{"compound": "Ca2PdF6", "space_group": "Cmce", "system": "holes", "method": "HSE06+SOC", "remark": "The holes are so heavy that they may hop rather than move in bands, which the calculation assumes", "S (300 K, doping 1e+18 cm⁻³) [uV/K]": 800, "S (300 K, doping 1e+19 cm⁻³) [uV/K]": 601, "S (300 K, doping 1e+20 cm⁻³) [uV/K]": 403, "S (300 K, doping 1e+21 cm⁻³) [uV/K]": 202}
{"compound": "Ag9GaS6", "space_group": "P1", "method": "HSE06+SOC", "Seebeck coefficient S (undoped, DOS scattering, 600 K) [uV/K]": -721, "Seebeck coefficient S (undoped, DOS scattering, 900 K) [uV/K]": -467}
{"compound": "K3ZnH5", "space_group": "I4/mcm, no. 140", "system": "n-type carriers", "method": "HSE06+SOC", "S (600 K, doping 1e+18 cm⁻³) [uV/K]": -652, "S (600 K, doping 1e+19 cm⁻³) [uV/K]": -454, "S (600 K, doping 1e+20 cm⁻³) [uV/K]": -260, "S (600 K, doping 1e+21 cm⁻³) [uV/K]": -96}
{"compound": "Sr3SF3", "space_group": "R-3", "system": "at 300 K", "method": "DFT (r2SCAN)", "upper cut-off frequency enclosing 50% of the integrated spectral thermal conductivity κ(ω) [cm-1]": 49, "upper cut-off frequency enclosing 90% of the integrated spectral thermal conductivity κ(ω) [cm-1]": 107}
{"compound": "Li4Ca3Si2N6", "space_group": "C2/m, no. 12", "system": "hole carriers", "method": "r2SCAN+SOC", "S (300 K, doping 1e+18 cm⁻³) [uV/K]": 589, "S (300 K, doping 1e+19 cm⁻³) [uV/K]": 392, "S (300 K, doping 1e+20 cm⁻³) [uV/K]": 204, "S (300 K, doping 1e+21 cm⁻³) [uV/K]": 55}
{"compound": "Rb2LiCoH6", "space_group": "P-3m1, no. 164", "system": "at 300 K", "method": "DFT (r2SCAN)", "upper cut-off frequency enclosing 50% of the integrated spectral thermal conductivity κ(ω) [cm-1]": 60, "upper cut-off frequency enclosing 90% of the integrated spectral thermal conductivity κ(ω) [cm-1]": 199}
{"compound": "Cs2In3", "space_group": "I4/mmm, no. 139", "system": "hole carriers", "method": "HSE06+SOC", "S (300 K, doping 1e+18 cm⁻³) [uV/K]": -43, "S (300 K, doping 1e+19 cm⁻³) [uV/K]": 260, "S (300 K, doping 1e+20 cm⁻³) [uV/K]": 106, "S (300 K, doping 1e+21 cm⁻³) [uV/K]": 21}
{"compound": "GeSi2As3", "space_group": "C2/m", "system": "holes", "method": "HSE06+SOC", "maximum power factor divided by relaxation time at 300 K [×10¹⁰ W/(m K² s)]": 10, "maximum power factor divided by relaxation time at 600 K [×10¹⁰ W/(m K² s)]": 18, "maximum power factor divided by relaxation time at 900 K [×10¹⁰ W/(m K² s)]": 24}
{"compound": "Cs2PdI2Cl4", "space_group": "I4/mmm, no. 139", "system": "n-type carriers", "method": "HSE06+SOC", "maximum power factor divided by relaxation time at 300 K [×10¹⁰ W/(m K² s)]": 21, "maximum power factor divided by relaxation time at 600 K [×10¹⁰ W/(m K² s)]": 53, "maximum power factor divided by relaxation time at 900 K [×10¹⁰ W/(m K² s)]": 78}
{"compound": "ScRuGa3", "space_group": "Pm-3m, no. 221", "method": "DFT (r2SCAN)", "SC transition temperature (mu star = 0.10) [K]": 0.00, "SC transition temperature (mu star = 0.16) [K]": 0.00}
{"compound": "LiInP2O7", "space_group": "P21", "system": "at 300 K", "method": "DFT (r2SCAN)", "κ_L,a [W m-1 K-1]": 3.1, "κ_L,b [W m-1 K-1]": 2.7, "c-axis lattice thermal conductivity [W m-1 K-1]": 3.0}
{"compound": "B2 ScRu", "space_group": "Pm-3m, no. 221", "method": "DFT (r2SCAN)", "plasma frequency ω_p [eV]": 7.6, "rms Fermi velocity [×10⁶ m/s]": 0.71, "density of states at the Fermi level for both spins [per eV per atom]": 0.71, "λ_ep": 0.36, "transport e-ph coupling strength (λ_tr)": 0.33, "energy below which phonons contribute 50% of the transport coupling constant λ_tr [meV]": 17}